Computed values

crystal	symmetry	case	functional	remark	result
Fe5Pt4Pd	P2/m	-	r2SCAN	-	density of electronic states g(E) within roughly 0.2 eV on either side of the Fermi level 0.623 states/eV per atom; spin polarisation near the Fermi level -55.79 %; polycrystalline shear modulus in the Voigt-Reuss-Hill approximation 83.08 GPa; Young's modulus E in the Hill approximation 220.0 GPa; largest single-site spin moment (m_max) 3.311 μ_B; Hill-averaged Poisson ratio 0.324
Pd2Ge	I4/mmm	(100) surface, 13.9 Å film	LDA	-	density of electronic states g(E) within roughly 0.2 eV on either side of the Fermi level 0.430 states/eV per atom
Ta10Nb	C2/m	(001) surface, 14.2 Å film	HSE12s	-	density of electronic states g(E) within roughly 0.2 eV on either side of the Fermi level 0.980 states/eV per atom
Zn2In3	P4/mbm	(100) facet, thickness t = 10.8 Å	PBEsol	doubtful	density of electronic states g(E) within roughly 0.2 eV on either side of the Fermi level 0.450 states/eV per atom
MgCe2Ni2	P4/mbm	(100) facet, thickness t = 11.2 Å	PBEsol	-	density of electronic states g(E) within roughly 0.2 eV on either side of the Fermi level 2.191 states/eV per atom; spin polarisation near the Fermi level 34.97 %; largest single-site spin moment (m_max) 0.713 μ_B
Sr8Ca	I4/mmm	-	HSE06	-	density of electronic states g(E) within roughly 0.2 eV on either side of the Fermi level 1.085 states/eV per atom
Rh8Cu	I4/mmm	(110) surface, 5.6 Å film	PBEsol	-	density of electronic states g(E) within roughly 0.2 eV on either side of the Fermi level 1.445 states/eV per atom
Sr2Ag2Ge	-	(010)-oriented slab, about 12 Å thick, orientation given in the ordered crystal's axes, with gold in place of the outermost silver	HSE06	-	density of electronic states g(E) within roughly 0.2 eV on either side of the Fermi level 0.349 states/eV per atom
La2RuPd	Fm-3m	(110) facet, thickness t = 12.6 Å	HSE06	-	density of electronic states g(E) within roughly 0.2 eV on either side of the Fermi level 0.540 states/eV per atom
Au3AgIn5	I-4m2	(100) surface, 6.9 Å film	PBEsol	doubtful	density of electronic states g(E) within roughly 0.2 eV on either side of the Fermi level 0.364 states/eV per atom
LuB12	Fm-3m	(001) surface, 7.4 Å film	r²SCAN+rVV10	-	density of electronic states g(E) within roughly 0.2 eV on either side of the Fermi level 0.244 states/eV per atom
Au3In2Bi2	C2/m	(001) facet, thickness t = 5.7 Å	SG4	-	density of electronic states g(E) within roughly 0.2 eV on either side of the Fermi level 0.350 states/eV per atom